[MACE-MPA-0 (machine-learned potential)] Zn4Cu3Mn (P4/mmm): average volume per atom = 13.1 Å^3/atom
[HSE06+D3(BJ)] SnHBr3 (P63): me* = 1.05 m_e
[mBEEF] Mo4NbTi3 (P4/mmm): calculated Eg = 0.00 eV
[WC] InMn (P4/mmm): net spin moment = 1.67 μB per atom
[CAM-B3LYP] Zn5SeTe4 (I-4m2) (remark: without LO-TO splitting): maximum zone-center phonon frequency (no LO-TO splitting) = 216 cm⁻¹
[r2SCAN] Pt7Mo6 (R-3m): calculated Eg = 0.00 eV
[r2SCAN] Zn3CuBa (Pm-3m), same cell size and shape as BaPtZn3: average nearest-neighbour interatomic distance = 2.648 angstrom, Cu-site bond length averaged over the 6 nearest neighbours = 2.445 angstrom
[PET-OMat-S (machine-learned potential)] SnAgSr2 (P21/m) (remark: without LO-TO splitting): maximum zone-center phonon frequency (no LO-TO splitting) = 124 cm⁻¹
[PBEsol] NiIrLaCa (Amm2): lattice constant a = 4.090 angstrom, lattice constant b = 4.063 angstrom, c = 10.62 angstrom, mass density = 8.089 g/cm³, average nearest-neighbour interatomic distance = 2.720 angstrom
[HSE06] Sn5Si4C3 (Pm), same cell size and shape as Ge5Si4C3: average DOS within approximately ±0.4 eV of the Fermi level = 0.095 states/eV per atom
[HSE06] Zr3As4 (I-43d), under uniaxial strain of -2.4% in the [001] direction, other dimensions fixed: average DOS within approximately ±0.4 eV of the Fermi level = 0.142 states/eV per atom
[MACE-MPA-0 (machine-learned potential)] HfMgO3 (R-3): C44 = 65.54 GPa, Poisson's ratio (Voigt–Reuss–Hill average) = 0.281, polycrystalline longitudinal sound velocity = 5.850 km s⁻¹, transverse acoustic velocity vT in polycrystalline form = 3.230 km s⁻¹, Debye characteristic temperature from elastic data = 470.5 K
[mBEEF] RuMo (Pm-3m): average volume per atom = 14.7 Å^3/atom
[GLLB-SC] K2CaSe2 (P-3m1) (remark: doubtful): hole effective mass mh* harmonically averaged over directions = 3.267 m_e
[PBEsol] In2Pb3O6 (I4/mmm) (remark: without LO-TO splitting): maximum zone-center phonon frequency (no LO-TO splitting) = 586 cm⁻¹
[r2SCAN+rVV10] BiGa2FeO6 (R3) (remark: not the ground state): hole effective mass mh* harmonically averaged over directions = 1.929 m_e, largest atomic spin magnetic moment = 4.040 Bohr magnetons
[PBEsol] Sc2GeS4 (Fd-3m) (remark: without LO-TO splitting): maximum zone-center phonon frequency (no LO-TO splitting) = 332 cm⁻¹
[PET-OMat-S+D3(BJ) (machine-learned potential)] InSc6LaN8 (C2/m): bulk modulus K = 179 GPa
[PBEsol] Al3B5P5As3 (P3m1): average DOS within approximately ±0.4 eV of the Fermi level = 0.120 states/eV per atom
[r2SCAN] Zr4TaN4 (I4/m), +3% biaxial strain in the (001) plane: out-of-plane strain normal to (001) = -1.414 %
[LDA] MnB2 (P6/mmm) (remark: not the ground state): net spin moment = 0.57 μB per atom; vs experiment: saturation moment per atom = 0.0633 μB (AlB2 type)
[PBEsol] PdZrF6 (R-3), at 6 GPa: average DOS within approximately ±0.2 eV of the Fermi level = 1.053 states/eV per atom
[rSCAN] VCsBr6 (F-43m): E_f = -1.22 eV per atom
[HSE06] Cs2KSnOF5 (I4mm), -0.8% uniaxial strain along [110]: average volume per atom = 20.1 Å^3/atom